Computed values

| Formula | Case | Functional | Remark | Mean ΔE_rxn from zero up to this coverage [eV] |
|---|---|---|---|---|
| initially unpassivated copper (110) surface with bromine adsorbed to an areal density of 5.6 atoms/nm² | reaction HBr(g) → Br(surface) + 1/2 H2(g), lateral cell area of 0.72 nm² | r2SCAN+rVV10 | this method missed its lab check | -1.89 |